DFT results

1. zinc-blende SeZn (space group F-43m), (V_Zn–V_Zn) defect complex, charge state -2: DFT (r2SCAN) (remark: such values missed their lab check, which had only other elements) initial-state Se 3d binding-energy shift from the perfect crystal (one atom 1.7 Å from the defect's centre) 0.02 eV, initial-state Se 3d binding-energy shift from the perfect crystal (mean over 2 atoms 3.0 Å from the defect's centre) -1.44 eV, initial-state Se 3d binding-energy shift from the perfect crystal (mean over 2 atoms 3.1 Å from the defect's centre) -1.42 eV, initial-state Zn 2p binding-energy shift from the perfect crystal (mean over 2 atoms 3.4 Å from the defect's centre, the lower in value of 2 sorts there) -1.07 eV, initial-state Zn 2p binding-energy shift from the perfect crystal (mean over 2 atoms 3.4 Å from the defect's centre, the higher in value of 2 sorts there) -0.54 eV, initial-state Se 3d binding-energy shift from the perfect crystal (one atom 3.6 Å from the defect's centre) 0.07 eV